Computed values

[r2SCAN+rVV10] WN(10-12) grown on BaMoO3(100): W_sep = 3.86 J m-2, shortest distance across the interface = 1.96 Å, Φ(WN) − Φ(BaMoO3) = 1.15 eV
[r²SCAN] ScAs contact on ZnS(001): interfacial energy γ = -0.34 J m-2
[r2SCAN+rVV10] Mo2N(001) grown on NbFeSb(100): shortest distance across the interface = 2.59 Å, interface dipole potential = -0.04 eV
[r2SCAN+rVV10 with HSE06 band edges] ZnTe(100)/orthorhombic perovskite BaTiO3(100) heterojunction: valence-band offset (ZnTe minus BaTiO3) = 3.19 eV, conduction-band offset (ZnTe minus BaTiO3) = 1.71 eV
[r2SCAN+rVV10] hexagonal GaN(11-20) grown on InGaP2(112) [zincblende (110)]: W_sep = 1.26 J m-2, shortest distance across the interface = 1.78 Å, interface dipole potential = -0.24 eV
[r2SCAN+rVV10 with HSE06 band edges] Ga(010)/YF3(010) interface: n-SBH = 4.04 eV
[r2SCAN+rVV10] Fd-3m LiGa(100) on P212121 Rb2S5(001) (remark: this method failed a lab check: work of separation): W_sep = 1.09 J m-2
[r²SCAN] interface between Zn0.6Ba0.4O and GaN (remark: a learned potential made the glass): density of the insulating layer = 5.106 g/cc, optical dielectric constant of the insulator = 3.579
[r2SCAN with HSE06 band edges] Sc contact on AlGaN2(10-10) (remark: this method failed its lab check): n-SBH = 1.39 eV, p-SBH = 2.80 eV
[r2SCAN+rVV10 with HSE06 band edges] CrN(100)/CuCrO2(1-102) heterojunction: valence-band offset (CrN minus CuCrO2) = 0.56 eV, conduction-band offset (CrN minus CuCrO2) = -1.09 eV
[r2SCAN with HSE06 band edges] Pt7Cu contact on AlN(000-1) (remark: this method failed its lab check): n-SBH = 3.53 eV, p-SBH = 2.08 eV
[r2SCAN with HSE06 band edges] Nb6C5 contact on O-terminated diamond(100) (remark: this method failed its lab check): n-SBH = 3.63 eV, p-SBH = 1.67 eV
[r2SCAN+rVV10 with HSE06 band edges] film of LaRh2(110) on CaTiO3(100) (remark: this method failed a lab check: a barrier's change between two metals on one substrate): n-SBH = 0.20 eV, p-SBH = 3.72 eV
[r2SCAN+rVV10 with HSE06 band edges] film of WSi2(101) on V2O5(001) (remark: this method failed a lab check: a barrier's change between two metals on one substrate): n-SBH = 0.30 eV, p-SBH = 2.53 eV
[r²SCAN] HfRh contact on 4H-SiC(0001): interfacial energy γ = 1.36 J m-2
[r2SCAN+rVV10 with HSE06 band edges] P6422 TaSi2(0001) on I222 Ag2BaSnSe4(010) (remark: this method failed a lab check: a barrier's change between two metals on one substrate): n-SBH = 0.64 eV, p-SBH = 0.23 eV
[r2SCAN+rVV10] Pm-3m TiRu(110) on Pm-3m Sr3BiN(110) (remark: this method failed a lab check: work of separation): W_sep = 1.10 J m-2
[r2SCAN+rVV10] I4/mcm CoSn2(110) on F-43m BAs(110): shortest distance across the interface = 2.14 Å, interface dipole potential = -0.66 eV
[r²SCAN] Sb on the shared Ge/Si sublattice at the interface of NiSi0.5Ge0.5(010) with Si0.5Ge0.5(001), 1.62×10¹⁴/cm² (remark: an idealized interface; this method failed its lab check): n-type Schottky barrier height = 0.37 eV, p-type Schottky barrier height = 0.23 eV
[r²SCAN] Ge in place of Si at the interface of Sc3Si5(11-20) on Si(001), 1.12×10¹⁴ per cm² (remark: an idealized interface; this method failed its lab check): E(impurity at interface) − E(impurity in bulk Si) = -0.22 eV, E(solute at interface) − E(solute in bulk Sc3Si5) = -0.16 eV, partitioning energy (bulk Sc3Si5 minus bulk Si) = -0.05 eV, change in n-type Schottky barrier height (doped − undoped) = 0.01 eV
[r²SCAN] GaP/Si(001) heterojunction with Te replacing an interfacial Si atom, 1.69×10¹⁴/cm²: substitutional impurity energy in the bulk of the silicon, referenced to the principal interfacial site = 0.23 eV, energy at the substitutional site in the seventh Si atomic layer relative to the main interface site = 0.22 eV, energy for Si-site substitution in the third atomic layer of Si with respect to the main interfacial site = 0.31 eV, solute energy relative to the main interface site (Si site, second atomic layer on the Si side) = 0.00 eV, energy with respect to the main interfacial site when replacing Si in the first atomic layer of silicon = 0.09 eV
[HSE06 + spin-orbit coupling] InP/In0.875Al0.125As0.1875P0.8125 interface on In0.25Ga0.75As(110): conduction-band offset (In0.875Al0.125As0.1875P0.8125 minus InP) = 0.075 eV, valence-band offset (InP minus In0.875Al0.125As0.1875P0.8125) = -0.027 eV, theoretical energy gap of InP = 1.430 eV, theoretical energy gap of In0.875Al0.125As0.1875P0.8125 = 1.477 eV
[r2SCAN+rVV10] CuAu(101)/ZrN(001) interface: W_sep = 2.23 J m-2, metal–substrate work of adhesion W_a (not exceeding 2σ_metal) = 2.23 J m-2, Young–Dupré contact angle = 54 deg, interface spacing = 2.65 Å
[r2SCAN+rVV10 with dielectric-dependent hybrid r2SCAN band edges] cubic CdS(100)/AlGaAs2(001) [zincblende (100)] heterojunction, fit 4 (remark: not checked against measurements): valence-band offset (CdS minus AlGaAs2) = -1.32 eV, conduction-band offset (CdS minus AlGaAs2) = -0.57 eV